## NbSiC₂ in No. 160
PET-MAD-S 1.6 (machine-learned potential) results
formation enthalpy: 0.0 eV/atom

## KTlInTaSe₄ in No. 23
r²SCAN+D3(BJ)-ATM results
formation enthalpy: -0.9 eV/atom